1. HCOOH adsorbed on the clean β-Si3N4(0001) surface, coverage 0.67 per nm², reacted: split into OH (on Si) and CHO (on N and Si), 1 C-O bond opened: RPBE-D3//r²SCAN+rVV10 (remark: not checked against measurements; the surface is metastable, as it has a lower form; other products may be lower) reactive chemisorption energy, gas-phase reference (negative = exothermic) -5.15 eV
2. CO adsorbed on GaN(10-10), with one NH2 on each top Ga and one H on each top N, coverage 1.01 per nm², reacted: CH2NO (with NH2 from the surface, on Ga): ωB97M-V//r²SCAN+rVV10 (remark: not checked against measurements; other products may be lower) reactive chemisorption energy, gas-phase reference (negative = exothermic) -0.16 eV
3. O2/monolayer MoSe2, freestanding, coverage 0.66 per nm², reacted: split into O (on Mo) and SeO (with Se from the surface, unbound), 1 O-O bond opened: r²SCAN+rVV10 (remark: not checked against measurements; other products may be lower) reactive chemisorption energy, gas-phase reference (negative = exothermic) -1.24 eV
4. Si(OEt)4 adsorbed on bare TiN(111), ending in Ti, coverage 0.68 per nm², reacted: split into SiC6H15O3 (on Ti) and C2H5O (on Ti), 1 Si-O bond opened: rev-vdW-DF2 (remark: the same calculation in r2SCAN+rVV10 missed its lab check; other products may be lower) reactive chemisorption energy, gas-phase reference (negative = exothermic) -4.42 eV